1. amorphous Al₂O₃ with an areal fluorine density of 7.2 atoms/nm², etch step HF(g) → F (on 1 Al) + H (on 1 O) (HF splitting its H-F bond, starting over Al and O), A_cell = 1.11 nm²: transition-state theory on HSE06-D3(BJ)//r²SCAN+rVV10 (remark: not checked against measurements; one patch of a glass that a learned potential made; the surface is metastable, as it has a lower form) log10 of the rate constant in s⁻¹ for passage from the adsorbed state through the TS at 25 °C 6.1, log10 of the rate constant in s⁻¹ for passage from the adsorbed state through the TS at 250 °C 9.1, log10 of the rate constant in s⁻¹ for passage from the adsorbed state through the TS at 600 °C 10.7
2. H/Si(100)-(2×1) with one H at each end of every dimer, reaction Si-H* + Si2Cl6 → Si-Cl* + SiH(SiCl3)Cl2 (ligand's swap with surface hydrogen; SiCl3 = trichlorosilyl), A_cell = 1.18 nm²: transition-state theory on rev-vdW-DF2//r²SCAN+rVV10 (remark: not checked against measurements) lg(k/s⁻¹) for passage over the barrier from the adsorbed state at 300 °C 1.0, lg(k/s⁻¹) for passage over the barrier from the adsorbed state at 400 °C 2.7